DFT results

## α-cristobalite SiO2(101) with 4.9 single silanols per nm², band of the O-H stretch of weakly hydrogen-bonded OH bonded to Hf and Si (one mode per cell) at the reacting site after the step Ga-O-H* + HfCl4 → Ga-O-HfCl3* + HCl (earlier: GaMe3 binds at O-H and loses Me as CH4, then H2O replaces the grafted group's Me with OH, releasing CH4 (twice)), 1.6 nm² cell
r2SCAN+rVV10 results
remark: such values missed their lab check in r2SCAN+rVV10; the product may have lower forms; rough for a hydrogen-bonded group
Morse-corrected vibrational frequency: 3321 1/cm